First-principles data

With PBEsol at r2SCAN's lattice, we obtain for the H_i–S_P pair in zinc-blende GaP in F-43m, No. 216 (charge state 0, C_3v symmetry) a defect bond length d_H-Ga from a single-k-point calculation in the 64-site supercell of 1.645 Å and a ⟨d(S–Ga)⟩ (defect S, 3 neighbors, 64-site cell, 1 k-point) of 2.371 Å.